Calculated properties

formula & case & theory & remark & result \\
\hline
thermal ALD of Ir on Ir(211) using CpIr(COD) and O$_3$ & doses: 10 Pa for 2 s then 100 Pa for 10 s, with 5 s purges, cod: 1,5-cyclooctadiene & a mean-field microkinetic model on optB88-vdW//rev-vdW-DF2 (worse than guessing on published processes) & this model missed its lab check; every site acts as a step edge in the model; the precursor already loosens a ligand as it lands; the model has no sink for the precursor's carbon, so any that stays limits growth; crowding rests on a rough rule; saturation is unsure, as dense layers rebuild the surface; self-limited growth, with solid IrO2 favoured & net growth per cycle (GPC) of Ir at 200 °C 0.23 atoms/nm² \\
thermal ALD of IrSi on Si-terminated IrSi(011) (axes b < a < c) from Ir(C2H4)2Cp, then Si2Cl6, then H2 & doses: 10 Pa for 2 s then 100 Pa for 10 s then 100 Pa for 10 s, with 5 s purges & a mean-field microkinetic model on r2SCAN+rVV10//rev-vdW-DF2 (worse than guessing on published processes) & this model missed its lab check; growth from the precursor alone may be false; the model has no sink for the precursor's carbon, so any that stays limits growth; self-limited growth & net growth per cycle (GPC) of Ir at 400 °C 0.95 atoms/nm² \\